Computed values

Q: What does DFT (r2SCAN) give for LaCe2Cu2Al7 (space group R-3m)?
A: The dNN(Cu–Al) is 2.54 Å, the nearest-neighbour Al–Al distance is 2.75 Å, the dNN(La–Cu) is 3.23 Å and the dNN(Ce–Al) is 3.27 Å.

Q: What does r²SCAN+rVV10 give for NaCl-type gadolinium antimonide?
A: The dNN(Gd–Sb) is 3.12 Å.

Q: What does DFT (r2SCAN) give for Ti₆Mn₅Si (space group Pmmn)?
A: The dNN(Ti–Mn) is 2.48 Å and the dNN(Ti–Si) is 2.62 Å.

Q: What does r²SCAN+rVV10 give for Al₅Sb₃Po₃ (space group Pmm2)?
A: The dNN(Al–Po) is 2.66 Å and the dNN(Al–Sb) is 2.66 Å.

Task: estimate the DFT (r2SCAN) result for Cs₄Pa₃Si₄O₁₇ (space group C2/m).
Answer: dNN(Si–O) 1.62 Å, dNN(Pa–O) 2.10 Å and dNN(Cs–O) 3.02 Å

Q: What does DFT (r2SCAN) give for Rh₅Ir₇ (space group C2/m)?
A: The dNN(Rh–Ir) is 2.68 Å and the nearest-neighbour Ir–Ir distance is 2.69 Å.

Q: What does DFT (r2SCAN) give for Y6RhSe3S2 (space group C2/m)?
A: The dNN(Y–Rh) is 2.72 Å, the dNN(Y–S) is 2.75 Å and the dNN(Y–Se) is 2.89 Å.

Task: estimate the DFT (r2SCAN) result for Sc₅Ru₄Cu (space group P4/mmm).
Answer: dNN(Sc–Ru) 2.69 Å and dNN(Sc–Cu) 2.83 Å